DFT results

[DFT-PBEsol] SrPbZr2S6 in Pmc21: rise of pressure for each kelvin at fixed volume and 300 K by PBEsol = 2.89 MPa/K
[DFT-PBEsol] U3Zr2Ir15 in P4/mmm: rise of pressure for each kelvin at fixed volume and 300 K by PBEsol = 5.81 MPa/K
[DFT-PBEsol] tetragonal LaOF in P4/nmm: rise of pressure for each kelvin at fixed volume and 300 K by PBEsol = 4.75 MPa/K
[DFT-PBEsol] SrCs4Cl6 in R-3c: rise of pressure for each kelvin at fixed volume and 300 K by PBEsol = 1.90 MPa/K
[DFT-PBEsol] GdAcO3 in Pnma: rise of pressure for each kelvin at fixed volume and 300 K by PBEsol = 2.62 MPa/K
[DFT-PBEsol] Ti2Ac2As2O3 in I4/mmm: rise of pressure for each kelvin at fixed volume and 300 K by PBEsol = 2.21 MPa/K
[DFT-PBEsol] TlCsO2 in R-3m: rise of pressure for each kelvin at fixed volume and 300 K by PBEsol = 4.17 MPa/K
[DFT-PBEsol] Na2H5B in Pmc21: rise of pressure for each kelvin at fixed volume and 300 K by PBEsol = 2.43 MPa/K